[PET-OMat-S (machine-learned potential)] monoclinic Ta3Nb2VN6 (Pm): shear modulus (Hill average) = 216.7 GPa, Young's modulus (Hill average) = 533.0 GPa